When Pt is calculated with DFT (PBEsol), the theoretical density is 21.63 g/cm³, the mean nearest-neighbour (NN) spacing is 2.767 Å, the lattice parameter a is 3.913 Å and the avg. NN distance at the Pt site (12 neighbors) is 2.767 Å. In experiments on it, the density is 21450 kg/m³ (cubic, 293 K) and a = 3.92 Å (cubic).

We ran DFT (PBEsol) on PtTe in P-6m2 and found that its theoretical density is 12.16 g/cm³, its mean nearest-neighbour (NN) spacing is 2.804 Å, its lattice parameter a is 4.018 Å, its c-axis length is 3.151 Å and its avg. NN distance at the Pt site (6 neighbors) is 2.804 Å.

We ran DFT (PBEsol) on Zr2TiC3 in I4/mmm and found that its theoretical density is 6.197 g/cm³, its mean nearest-neighbour (NN) spacing is 2.216 Å, its lattice parameter a is 3.235 Å, its c-axis length is 13.64 Å and its avg. NN distance at the Ti site (6 neighbors) is 2.258 Å.

We ran DFT (PBEsol) on HfSiC2 in P3m1, #156 and found that its theoretical density is 7.387 g/cm³, its mean nearest-neighbour (NN) spacing is 1.945 Å, its lattice parameter a is 3.356 Å, its c-axis length is 5.313 Å and its avg. NN distance at the Hf site (4 neighbors) is 2.110 Å.

When GaAl2P3 in I-4m2, #119 is calculated with DFT (PBEsol), the theoretical density is 2.945 g/cm³, the mean nearest-neighbour (NN) spacing is 2.364 Å, the lattice parameter a is 3.865 Å, the c-axis length is 16.36 Å and the avg. NN distance at the P site (4 neighbors) is 2.365 Å.

We ran DFT (PBEsol) on LiNiH2 in P4/mmm, #123 and found that its theoretical density is 4.537 g/cm³, its mean nearest-neighbour (NN) spacing is 1.816 Å, its average distance d_avg from Ni to the 6 nearest atoms is 1.836 Å and its average distance d_avg from Li to the 6 nearest atoms is 1.836 Å.

We ran DFT (PBEsol) on ZnSe and found that its theoretical density is 5.373 g/cm³, its mean nearest-neighbour (NN) spacing is 2.438 Å, its lattice parameter a is 5.630 Å and its avg. NN distance at the Zn site (4 neighbors) is 2.438 Å. In experiments on ZnSe (F-43m), the density is 5.26 g/cm³ (300 K) and a = 5.667 Å (cubic).

We ran r2SCAN meta-GGA on La3Zn2Ag in P-3m1, #164 and found that its theoretical density is 6.720 g/cm³, its mean nearest-neighbour (NN) spacing is 3.233 Å, its lattice parameter a is 5.342 Å, its c-axis length is 6.553 Å, its average distance d_avg from Zn to the 8 nearest atoms is 3.270 Å and its average distance d_avg from Ag to the 8 nearest atoms is 3.280 Å.

We ran DFT (PBEsol) on ordered HgSe0.25S0.75 in P-43m, #215 and found that its theoretical density is 7.695 g/cm³, its mean nearest-neighbour (NN) spacing is 2.568 Å, its lattice parameter a is 5.953 Å, its average distance d_avg from S to the 4 nearest atoms is 2.557 Å and its average distance d_avg from Se to the 4 nearest atoms is 2.641 Å.

When TiMoC in P3m1 is calculated with DFT (PBEsol), the theoretical density is 7.015 g/cm³, the mean nearest-neighbour (NN) spacing is 2.100 Å, the lattice parameter a is 2.986 Å, the c-axis length is 4.776 Å and the avg. NN distance at the Ti site (3 neighbors) is 2.096 Å.

We ran DFT (PBEsol) on CoNiSn2 in P4/mmm, #123 and found that its theoretical density is 9.711 g/cm³, its mean nearest-neighbour (NN) spacing is 2.696 Å, its lattice parameter a is 3.125 Å, its c-axis length is 6.218 Å and its avg. NN distance at the Sn site (14 neighbors) is 2.881 Å.

We ran DFT (PBEsol) on YInN2 in P-4m2, #115 and found that its theoretical density is 5.797 g/cm³, its mean nearest-neighbour (NN) spacing is 2.199 Å, its lattice parameter a is 3.650 Å, its c-axis length is 4.982 Å and its avg. NN distance at the In site (4 neighbors) is 2.187 Å.